Simulation summary

* Mn3CoP3 [Pnma]: r²SCAN+rVV10 density 5.85 g/cm³, energy above competing phases 66 meV/atom, cohesive energy 4.28 eV/atom, states at Fermi level 0.39 per eV per atom